- amorphous InGaZnO4 of low density (5.24 g/cm³), In atom (bonded to 5 O at 2.09 to 2.21 Å), defect-free, quenched sample 5: LAK on r2SCAN geometries (remark: such values missed their lab check, which had only other elements; a learned potential made the glass) quadrupole coupling C_Q of ¹¹⁵In 182 MHz